DFT-LDA run on MoSrF6 (space group P312, no. 149) finished: net magnetic moment = 0.25 μB/atom
OFR2 run on Co3Mo (space group P6_3/mmc, no. 194), in the MoRh3 lattice finished: net magnetic moment = 0.51 μB/atom
r2SCAN+rVV10 run on Ir2AsPO8 (space group Imm2) finished: net magnetic moment = 0.00 μB/atom
DFT (r2SCAN) run on Ni3Sn-type InNi3, (11-20) in-plane biaxial strain of +1.5% finished: net magnetic moment = 0.22 μB/atom
DFT-LDA run on PbFe5 (space group P-3m1, no. 164) finished: net magnetic moment = 2.00 μB/atom
hybrid DFT (HSE06) run on CuNi (space group I4_1/amd, no. 141), in the AuCu lattice finished: net magnetic moment = 0.49 μB/atom
DFT-LDA run on Ag3CeBi2 (space group P-3m1) finished: net magnetic moment = 0.16 μB/atom
hybrid DFT (HSE06) run on Zn3MnTe4 (space group P-42m, no. 111) finished: net magnetic moment = 0.00 μB/atom